B1WC run on ZnIn2S2Se2 in C2 finished: calculated lowest direct band-gap energy E_dir = 2.076 eV
MS-B86bl run on CsLuSSe in R3m finished: me* = 0.49 m_e